DFT results

r²SCAN gives interstitially incorporated H in amorphous In–Ga–Sn–Zn–O (atomic ratio In:Ga:Sn:Zn = 2:1:1:2) (averaged over O sites coordinated by 1 In, 1 Ga and 1 Sn) (remark: a learned potential made the glass; not checked against measurements) an energy relative to the average O site, charge +1 of 0.04 eV.
r²SCAN predicts that H interstitial in an amorphous In-Ge mixed oxide (In:Ge = 5:1 by moles of metal) (O–(3 In, 1 Ge) sites, mean value) (remark: a learned potential made the glass; not checked against measurements) has an energy relative to the average O site, charge +1 of 0.28 eV.